Simulation summary

Compound, Symmetry, Method, Remark, Energy of formation [eV/atom], lab value
Sc₂HfIr₂, No. 164, HSE06 hybrid DFT, -, -1.00, -
Mo₂ZrN, No. 65, DFT (PBEsol), -, -0.52, -
InAl4As4P, R3m, DFT (PBEsol), -, -0.39, -
cadmium thioaluminate, No. 111, HSE06 hybrid DFT, -, -1.07, -
YMo₂Si₂C, No. 123, r2SCAN meta-GGA, -, -0.50, -
Ba₃Ga₂O₆, No. 139, DFT (PBEsol), -, -2.40, -
BeZnSn₂Sb₃P, No. 1, r2SCAN meta-GGA, -, -0.10, -
ZnCdGe2P3As, P1, SG4, doubtful: it includes the strain energy of another functional's geometry, -0.09, -
Ag₃TeF, No. 146, r2SCAN meta-GGA, -, -0.52, -
Ta₂NbWMo₂, No. 65, optPBE-vdW, -, -0.14, -
spinel cadmium gallate, -, DFT (PBEsol), -, -1.72, formation enthalpy = -324.1 kcal/mol (298 K)
BaB₂GeO₆, No. 148, HSE06 hybrid DFT, doubtful: it includes the strain energy of another functional's geometry, -2.50, -